Computed values

MgZn4S3Te2 (#160), (11-20) facet, 8.0 Å thick layer
functional: PBEsol
surface energy: 0.22 J/m2

intermetallic NbCo2Cu (#225), (110) facet, 4.1 Å thick layer
functional: PET-OMat-S (machine-learned potential)
surface energy: 2.09 J/m2

AlB2 (aluminum boride) (#191), (10-11) facet, 14.2 Å thick layer
functional: PBEsol
surface energy: 1.73 J/m2

Sr2ZnGeN (#11), (010) facet, 9.4 Å thick layer
functional: PET-OMat-S (machine-learned potential)
surface energy: 0.80 J/m2

CaSc4Zn5 (P4/mmm), (101) surface, 13.2 Å film
functional: PBEsol
surface energy: 1.49 J/m2

intermetallic AuAl8 (#139), (100) facet, 8.5 Å thick layer
functional: MACE-MPA-0 (machine-learned potential)
surface energy: 0.83 J/m2

intermetallic Ti5WRu6 (#71), (001) facet, 19.4 Å thick layer
functional: PET-OMat-S (machine-learned potential)
surface energy: 2.28 J/m2

intermetallic NbSn2 (#139), (001) facet, 18.5 Å thick layer
functional: r2SCAN
surface energy: 1.02 J/m2

VRhAs (vanadium rhodium arsenide) (#62), (100) facet, 6.0 Å thick layer
functional: r2SCAN
remark: doubtful: this method may have relaxed the cell to another structure than the given one
surface energy: 1.37 J/m2

GeSi6C (#160), (11-20) facet, 3.7 Å thick layer
functional: PET-OMat-S (machine-learned potential)
surface energy: 0.93 J/m2

intermetallic TiNbMoAl (#99), (110) facet, 6.9 Å thick layer
functional: PET-OMat-S (machine-learned potential)
surface energy: 2.12 J/m2

RhTeS2 (#166), (11-20) facet, 7.1 Å thick layer
functional: GAM
remark: doubtful: it includes the strain energy of another functional's geometry
surface energy: 0.39 J/m2

LaYSeS (#160), (11-20) facet, 8.0 Å thick layer
functional: LDA
remark: doubtful: it includes the strain energy of another functional's geometry
surface energy: 1.21 J/m2

MgAu4Zn2Al (R-3m), (10-10) surface, 5.2 Å film
functional: PET-OMat-S (machine-learned potential)
surface energy: 0.54 J/m2

ZrCoSi (zirconium cobalt silicide) (#62), (010) facet, 7.6 Å thick layer
functional: HSE06
remark: doubtful: it includes the strain energy of another functional's geometry
surface energy: 2.67 J/m2

CdO (P63/mmc), (10-10) surface, 10.0 Å film
functional: HSE06
surface energy: 0.78 J/m2
lab value: CdO (Fm-3m): mean surface energy = 0.5 J/m² (rough surface enthalpy from heat of dissolution of powder, heat of solution calorimetry)

CrB-type LaGa (#63), (100) facet, 8.9 Å thick layer
functional: rev-vdW-DF2
remark: doubtful: it includes the strain energy of another functional's geometry
surface energy: 1.11 J/m2

Mg4IrPtSi2 (magnesium iridium platinum silicide) (#187), (11-20) facet, 8.4 Å thick layer
functional: rMS-RPBEl
remark: doubtful: it includes the strain energy of another functional's geometry
surface energy: 1.23 J/m2

MgNiSi (magnesium nickel silicide) (#62), (010) facet, 9.9 Å thick layer
functional: MACE-MPA-0 (machine-learned potential)
surface energy: 1.28 J/m2

CsNa2H2F (#71), (010) facet, 6.9 Å thick layer
functional: PBEsol
surface energy: 0.23 J/m2

Pb3CdSnTe5 (lead cadmium tin telluride) (#8), (010) facet, 6.7 Å thick layer
functional: PET-OMat-S (machine-learned potential)
surface energy: 0.31 J/m2

BSi2As (#122), (110) facet, 9.0 Å thick layer
functional: LAK
remark: doubtful: it includes the strain energy of another functional's geometry
surface energy: 1.72 J/m2

intermetallic FeCo3Pd2 (#164), (10-10) facet, 4.5 Å thick layer
functional: HSE06
remark: doubtful: it includes the strain energy of another functional's geometry
surface energy: 1.71 J/m2

Ba3In2Ge4 (C2/m), (001) surface, 17.4 Å film
functional: r2SCAN+SOC
surface energy: 0.52 J/m2

intermetallic Zr4AuIn3 (#123), (110) facet, 4.4 Å thick layer
functional: r2SCAN+D3(BJ)
surface energy: 1.64 J/m2

Hf3Ge2 (hafnium germanide) (#127), (101) facet, 6.5 Å thick layer
functional: HSE06
remark: doubtful: it includes the strain energy of another functional's geometry
surface energy: 2.32 J/m2

intermetallic V3W6Cr2 (#12), (110) facet, 8.5 Å thick layer
functional: r2SCAN+rVV10
remark: doubtful: it includes the strain energy of another functional's geometry
surface energy: 3.87 J/m2

MgPb3S3Se (#8), (010) facet, 4.1 Å thick layer
functional: PBEsol
surface energy: 0.27 J/m2

CaBi2O4 (calcium bismuth oxide) (#12), (001) facet, 6.1 Å thick layer
functional: WC
remark: doubtful: it includes the strain energy of another functional's geometry
surface energy: 0.33 J/m2

YNi4Sb2 (P42/mnm), (100) surface, 3.7 Å film
functional: r2SCAN+rVV10
surface energy: 1.62 J/m2

Y6In2N (yttrium indium nitride) (#225), (111) facet, 22.1 Å thick layer
functional: WC
remark: doubtful: it includes the strain energy of another functional's geometry
surface energy: 1.12 J/m2

MnRh5In4 (P4/mmm), (101) surface, 9.3 Å film
functional: PBEsol
surface energy: 2.11 J/m2